Relaxed structures from a DFT study of the reaction SbH2* → SbH* + H* (decomposition of an adsorbed fragment; the group's H moves to a surface Ge atom that is two bonds from its site, and its Sb atom bonds to a surface Ge atom that is two bonds from its site) at the two atoms of one dimer (Ge-SbH2 and Ge-H) on otherwise clean Ge(001)-2×1

They can include metastable forms and reference structures, such as a clean host or a free molecule. Learned potentials proposed many of the starting structures, and made any amorphous part.

A slab (Ge112H35Sb), relaxed in r2SCAN+rVV10 with the first 64 atoms held:
148
Lattice="16.001 0 0 0 16.001 0 0 0 25" pbc="T T F"
H 2 0.829 6
H 6 0.829 6
H 10.001 0.829 6
H 14.001 0.829 6
H 2 3.171 6
H 6 3.171 6
H 10.001 3.171 6
H 14.001 3.171 6
H 2 4.829 6
H 6 4.829 6
H 10.001 4.829 6
H 14.001 4.829 6
H 2 7.171 6
H 6 7.171 6
H 10.001 7.171 6
H 14.001 7.171 6
H 2 8.83 6
H 6 8.83 6
H 10.001 8.83 6
H 14.001 8.83 6
H 2 11.172 6
H 6 11.172 6
H 10.001 11.172 6
H 14.001 11.172 6
H 2 12.83 6
H 6 12.83 6
H 10.001 12.83 6
H 14.001 12.83 6
H 2 15.172 6
H 6 15.172 6
H 10.001 15.172 6
H 14.001 15.172 6
Ge 2 2 7
Ge 6 2 7
Ge 10.001 2 7
Ge 14.001 2 7
Ge 2 6 7
Ge 6 6 7
Ge 10.001 6 7
Ge 14.001 6 7
Ge 2 10.001 7
Ge 6 10.001 7
Ge 10.001 10.001 7
Ge 14.001 10.001 7
Ge 2 14.001 7
Ge 6 14.001 7
Ge 10.001 14.001 7
Ge 14.001 14.001 7
Ge 0 2 8.414
Ge 4 2 8.414
Ge 8.001 2 8.414
Ge 12.001 2 8.414
Ge 0 6 8.414
Ge 4 6 8.414
Ge 8.001 6 8.414
Ge 12.001 6 8.414
Ge 0 10.001 8.414
Ge 4 10.001 8.414
Ge 8.001 10.001 8.414
Ge 12.001 10.001 8.414
Ge 0 14.001 8.414
Ge 4 14.001 8.414
Ge 8.001 14.001 8.414
Ge 12.001 14.001 8.414
Ge 7.984 0.001 9.83
Ge 15.972 -0.001 9.832
Ge 4.021 4.003 9.836
Ge 7.942 4.002 9.834
Ge 11.995 4.005 9.838
Ge 15.934 4 9.825
Ge 4.056 7.992 9.814
Ge 7.984 7.994 9.812
Ge 12.075 7.986 9.802
Ge 15.993 7.999 9.824
Ge 4.011 12.007 9.818
Ge 7.954 12.005 9.815
Ge 12.042 12.018 9.803
Ge 15.946 12.004 9.822
Ge 4.06 15.998 9.83
Ge 12.036 15.994 9.843
Ge 2.023 0.001 11.144
Ge 1.966 3.999 11.145
Ge 2.036 8.002 11.147
Ge 10.044 7.962 11.097
Ge 1.973 12 11.148
Ge 10.005 12.044 11.1
Ge 9.955 4.024 11.191
Ge 10.001 15.983 11.191
Ge 13.962 3.997 11.331
Ge 6.019 7.975 11.306
Ge 14.03 8 11.318
Ge 5.975 12.012 11.302
Ge 13.984 12.015 11.325
Ge 6.033 15.999 11.342
Ge 14.009 15.991 11.347
Ge 5.983 4.011 11.354
Ge 10.11 10.003 12.345
Ge 1.993 2 12.536
Ge 1.991 6 12.534
Ge 2.025 10.001 12.542
Ge 1.988 14.003 12.534
Ge 9.987 2.004 12.558
Ge 9.934 6.036 12.583
Ge 9.984 13.975 12.587
Ge 5.986 9.997 12.708
Ge 5.995 1.999 12.805
Ge 13.99 1.999 12.8
Ge 6.017 6.013 12.835
Ge 14.001 6.004 12.785
Ge 14.031 10.002 12.764
Ge 5.99 13.987 12.804
Ge 13.966 13.995 12.824
Ge 8.189 9.983 13.757
Ge 11.904 10.007 14.004
Ge 3.904 1.871 14.134
Ge 0.08 2.123 14.132
Ge 0.082 5.869 14.136
Ge 11.896 6.046 14.106
Ge 3.905 6.131 14.127
Ge 3.95 9.869 14.136
Ge 0.101 10.126 14.124
Ge 0.075 13.862 14.132
Ge 3.899 14.13 14.128
Ge 11.906 1.858 14.153
Ge 8.078 2.135 14.157
Ge 8.089 5.969 14.241
Ge 8.051 13.894 14.212
Ge 11.855 14.07 14.159
Ge 3.006 4.002 14.919
Ge 0.992 7.998 14.919
Ge 3.024 11.992 14.914
Ge 0.977 15.992 14.918
Ge 9.023 0.021 14.977
Ge 10.955 3.962 14.954
Ge 11.192 8.068 15.315
Ge 8.69 8.182 15.328
Ge 8.768 11.751 15.338
Ge 11.262 11.973 15.305
Ge 0.615 3.994 15.746
Ge 3.387 7.999 15.745
Ge 0.632 11.992 15.742
Ge 3.369 15.999 15.746
Ge 8.585 4.016 15.777
Ge 11.407 15.975 15.753
H 11.772 8.099 16.741
H 6.413 10 16.708
H 11.781 11.877 16.752
Sb 8.027 9.98 17.309

A slab (Ge112H35Sb), relaxed in r2SCAN+rVV10 with the first 64 atoms held:
148
Lattice="16.001 0 0 0 16.001 0 0 0 25" pbc="T T F"
H 2 0.829 6
H 6 0.829 6
H 10.001 0.829 6
H 14.001 0.829 6
H 2 3.171 6
H 6 3.171 6
H 10.001 3.171 6
H 14.001 3.171 6
H 2 4.829 6
H 6 4.829 6
H 10.001 4.829 6
H 14.001 4.829 6
H 2 7.171 6
H 6 7.171 6
H 10.001 7.171 6
H 14.001 7.171 6
H 2 8.83 6
H 6 8.83 6
H 10.001 8.83 6
H 14.001 8.83 6
H 2 11.172 6
H 6 11.172 6
H 10.001 11.172 6
H 14.001 11.172 6
H 2 12.83 6
H 6 12.83 6
H 10.001 12.83 6
H 14.001 12.83 6
H 2 15.172 6
H 6 15.172 6
H 10.001 15.172 6
H 14.001 15.172 6
Ge 2 2 7
Ge 6 2 7
Ge 10.001 2 7
Ge 14.001 2 7
Ge 2 6 7
Ge 6 6 7
Ge 10.001 6 7
Ge 14.001 6 7
Ge 2 10.001 7
Ge 6 10.001 7
Ge 10.001 10.001 7
Ge 14.001 10.001 7
Ge 2 14.001 7
Ge 6 14.001 7
Ge 10.001 14.001 7
Ge 14.001 14.001 7
Ge 0 2 8.414
Ge 4 2 8.414
Ge 8.001 2 8.414
Ge 12.001 2 8.414
Ge 0 6 8.414
Ge 4 6 8.414
Ge 8.001 6 8.414
Ge 12.001 6 8.414
Ge 0 10.001 8.414
Ge 4 10.001 8.414
Ge 8.001 10.001 8.414
Ge 12.001 10.001 8.414
Ge 0 14.001 8.414
Ge 4 14.001 8.414
Ge 8.001 14.001 8.414
Ge 12.001 14.001 8.414
Ge 7.985 0 9.83
Ge 15.972 -0.001 9.831
Ge 4.022 4.003 9.836
Ge 7.943 4.002 9.834
Ge 11.995 4.005 9.838
Ge 15.935 4 9.824
Ge 4.056 7.992 9.813
Ge 7.985 7.995 9.813
Ge 12.074 7.986 9.803
Ge 15.992 7.999 9.823
Ge 4.01 12.008 9.817
Ge 7.954 12.005 9.815
Ge 12.04 12.017 9.803
Ge 15.946 12.004 9.821
Ge 4.061 15.998 9.83
Ge 12.036 15.994 9.843
Ge 2.023 0.002 11.143
Ge 1.966 3.999 11.144
Ge 2.035 8 11.146
Ge 10.043 7.963 11.1
Ge 1.972 12.002 11.147
Ge 10.003 12.044 11.104
Ge 9.956 4.025 11.192
Ge 10.001 15.982 11.192
Ge 13.963 3.996 11.33
Ge 6.018 7.974 11.305
Ge 14.03 7.998 11.317
Ge 5.975 12.015 11.3
Ge 13.983 12.015 11.324
Ge 6.034 15.999 11.343
Ge 14.01 15.992 11.345
Ge 5.984 4.011 11.355
Ge 10.108 10.003 12.352
Ge 1.994 2 12.536
Ge 1.992 6 12.534
Ge 2.022 10.001 12.538
Ge 1.988 14.004 12.533
Ge 9.987 2.004 12.558
Ge 9.934 6.035 12.585
Ge 9.983 13.975 12.591
Ge 5.983 9.998 12.702
Ge 5.997 1.999 12.805
Ge 13.991 2 12.799
Ge 6.02 6.013 12.836
Ge 14.003 6.003 12.784
Ge 14.032 10.002 12.761
Ge 5.993 13.986 12.806
Ge 13.967 13.997 12.822
Ge 8.182 9.983 13.76
Ge 11.907 10.007 14.008
Ge 3.905 1.871 14.134
Ge 0.081 2.124 14.132
Ge 0.084 5.868 14.136
Ge 11.899 6.043 14.106
Ge 3.906 6.131 14.126
Ge 3.947 9.871 14.131
Ge 0.101 10.125 14.122
Ge 0.075 13.864 14.13
Ge 3.9 14.131 14.126
Ge 11.906 1.857 14.152
Ge 8.079 2.134 14.158
Ge 8.089 5.972 14.245
Ge 8.051 13.887 14.219
Ge 11.858 14.073 14.158
Ge 3.007 4.003 14.919
Ge 0.994 7.998 14.918
Ge 3.019 11.995 14.909
Ge 0.978 15.992 14.917
Ge 9.023 0.018 14.977
Ge 10.956 3.961 14.954
Ge 11.202 8.066 15.317
Ge 8.702 8.18 15.331
Ge 8.782 11.747 15.347
Ge 11.275 11.976 15.306
Ge 0.617 3.994 15.746
Ge 3.388 8 15.742
Ge 0.63 11.992 15.74
Ge 3.37 15.999 15.745
Ge 8.586 4.015 15.779
Ge 11.408 15.976 15.753
H 11.768 8.099 16.748
H 11.783 11.878 16.756
Sb 7.897 9.976 17.239
H 9.365 9.959 18.132
